DFT results

At the r²SCAN level, orthorhombic intermetallic Y₂Ni₂Ga [Immm, no. 71] shows a nearest-neighbour spacing d(Ni–Ni) of 2.48 Å, a nearest-neighbour bond length d(Ni–Ga) of 2.53 Å and a nearest-neighbour bond length d(Y–Ni) of 2.85 Å. According to r²SCAN, monoclinic intermetallic TiAu₈Zn₂ [C2/m, no. 12] has a nearest-neighbour bond length d(Au–Zn) of 2.70 Å, a nearest-neighbour spacing d(Au–Au) of 2.81 Å and a nearest-neighbour bond length d(Ti–Au) of 2.82 Å.